Zr₂N₂O in C2/m; HSE06 hybrid DFT; computed minimum direct energy gap 3.163 eV
MgZn3S3Se in P3m1, (11-20) surface, 3.9 Å film; MS1 (remark: doubtful: it includes the strain energy of another functional's geometry); specific surface energy 0.3 J m-2
WRh₅ (010) in Amm2, film thickness 6.8 Å; r2SCAN meta-GGA; specific surface energy 2.9 J m-2
GaAlP2 in P21/m, (001) surface, 19.3 Å film; r2SCAN+D4; ionization potential (IP) 5.0 eV
Sc₃Ir₂Ni in P4/mmm; PET-OMat-S (machine-learned potential); lowest zone-centre optic mode frequency (negative when imaginary) 76.24 1/cm
Ag₃GaBi₃S₈ in R3̄m, V(Bi)×, supercell size: 30 atoms; r2SCAN meta-GGA; average outward displacement of the defect's nearest neighbors 0.018 Å; greatest distance moved by any host atom 0.160 Å
Mn₂RuZnN in P4/mmm; r2SCAN meta-GGA; mean density of states in a window of roughly ±0.4 eV centred on EF 0.547 states/eV per atom; largest on-site spin moment 3.179 μB
NiAg₇Al₈ in Pm3̄m; HSE03 (remark: doubtful: the cell and its end members may not have kept one structure); energy relative to the composition-weighted average of NiAl and AgAl in their Pm3̄m forms 10.07 meV per atom
HfAuAg (110) in P4/mmm, film thickness 5.0 Å; r2SCAN+SOC; E_vac − EF 4.5 eV
CuNbO₃ in P2₁/c; r2SCAN meta-GGA; average electron effective mass 1.25 m₀
HfFe₅ in F4̄3m, Al(Fe) (16-fold site), substitution level 1/20; PBEsol+DMFT; max. long-lived d moment (PM state) 2.451 μB; max. instantaneous d moment 2.713 μB
Mo₂Ru₃Ni in P3m1; GGA-PBEsol; bulk modulus K 293 GPa
Fe₄CoGa₂ (0001) in R3̄m, film thickness 11.6 Å; DFT-LDA; mean density of states in a window of roughly ±0.2 eV centred on EF 0.897 states/eV per atom; spin polarization near the Fermi level -10.90 %; largest on-site spin moment 2.535 μB
Cs₅CuSb₂ (112̄0) in R3̄m, film thickness 9.5 Å; MACE-MPA-0+D3(BJ) (machine-learned potential); specific surface energy 0.3 J m-2
Rh₃Te₈ in R3̄, Br(Te) (4-fold site), substitution level 1/24; r2SCAN meta-GGA; mean density of states in a window of roughly ±0.4 eV centred on EF 0.298 states/eV per atom
RuAl₂ (100) in Fddd, film thickness 8.2 Å; DFT-LDA (remark: doubtful: it includes the strain energy of another functional's geometry); specific surface energy 2.6 J m-2